Calculated properties

crystal	space group	system	theory	remark	isotropic ¹¹⁹Sn hyperfine coupling constant A_iso [MHz]	¹¹⁹Sn dipolar hyperfine coupling T (A∥ = a_iso + 2T) [MHz]
beta-Ga2O3	C2/m	Sn on Ga's site next to a vacancy of Ga, charge 0, spin 1, on the Ga site with 4 O at a mean 1.84 Å and the Ga site with 4 O at a mean 1.84 Å, about C2h symmetry, nucleus: Sn with 6 O at 2.03 to 2.06 Å, part of the defect, 3.68 Å from the atom with the most spin	DD-PBE0 on HSE06 geometries	the isotropic part lacks core polarization	3.12	-0.59